| Crystal | Case | Functional | Remark | Result |
|---|---|---|---|---|
| a-HfO₂-coated WSe₂ monolayer | W atom (bonded to 1 H at 2.05 Å and 5 Se at 2.50 to 2.53 Å; bonded to the added H; 3.1 Å into the monolayer WSe2 from the other interface) at a Se vacancy with added 2 H (charge +2; 1.3 Å into the monolayer WSe2 from the interface) in a stack | PBEsol ΔSCF on HSE06+D3(BJ) geometries | atoms' shifts narrowly missed their lab check; one small model of the interface | W 4f core-level binding energy shift, referenced to the mean line inside monolayer WSe₂ without the defect 0.61 eV; initial-state part of the W 4f shift (relative to the mean line inside the monolayer WSe2 without the defect) 0.68 eV; final-state (screening) part of the W 4f shift (relative to the mean line inside the monolayer WSe2 without the defect) -0.07 eV |
| H-saturated Si(100)-(2×1) dimer surface, one H per dimer atom | reaction Si-H* + Co(iPr-amd)2 → Si-Co(iPr-amd)* + HiPr-amd (ligand exchange on a hydrogen-ended surface; iPr-amd = N,N'-diisopropylacetamidinato), A = 1.18 nm² per surface cell | HSE06-D3(BJ)//r2SCAN+rVV10 | not checked against measurements; crowded by its periodic images | Ea from the adsorbed state 0.69 eV; reverse activation barrier measured from the adsorbed final state 0.92 eV |